{"formula": "cubic ZrBi", "sg": "P2₁3, cubic", "xc": "HSE12", "wavenumber of the lowest-lying optical phonon at the Brillouin zone centre (negative if imaginary) [cm-1]": 77.79}
{"formula": "NbSnPtS6", "sg": "R3", "xc": "rVV10", "formation energy [eV/atom]": -0.6}
{"formula": "tetragonal Y₃Os₂Au", "sg": "P4/mmm, tetragonal", "xc": "PET-OMat-S (machine-learned potential)", "V/N [Å³/atom]": 21}
{"formula": "In2Al6Sb5As3", "sg": "P3m1", "case": "-0.5% biaxial strain in the (0001) plane", "xc": "r2SCAN", "V/N [Å³/atom]": 28}
{"formula": "Rb2K2AuBr2Cl", "sg": "P2/m", "case": "+1.2% biaxial strain in the (001) plane", "xc": "HSE06", "largest K–ligand distance in the first coordination shell [Å]": 3.466, "strain along the (001) plane normal [%]": -1.237}
{"formula": "orthorhombic Cr₂Ir", "sg": "Cmcm, orthorhombic", "xc": "PBEsol", "V/N [Å³/atom]": 12}
{"formula": "MnNi3Ga2", "sg": "P-3m1", "case": "spins parallel", "xc": "LDA", "DOS within ~0.4 eV of EF [states/eV per atom]": 0.625, "spin polarisation of the electronic states near the Fermi level [%]": -24.33, "maximum local spin moment [Bohr magnetons]": 3.014}
{"formula": "tetragonal Fe₄Co₃Ni", "sg": "I4/mmm, tetragonal", "xc": "r2SCAN", "DOS within ~0.2 eV of EF [states/eV per atom]": 0.832, "spin polarisation of the electronic states near the Fermi level [%]": -69.69, "maximum local spin moment [Bohr magnetons]": 2.984}
{"formula": "trigonal Mg₂Zr₄CN", "sg": "P3̄m1, trigonal", "xc": "LDA", "DOS within ~0.2 eV of EF [states/eV per atom]": 0.772}
{"formula": "tetragonal Rh₈Co", "sg": "I4/mmm, tetragonal", "case": "at 4 GPa", "xc": "PBEsol", "net magnetization [μB per atom]": 0.2}
{"formula": "rhombohedral KHF₂", "sg": "R3̄m, rhombohedral", "xc": "N12", "ΘD (elastic) [K]": 235.9}
{"formula": "Lu2TeS", "sg": "R3m", "xc": "r2SCAN", "incompressibility [GPa]": 86}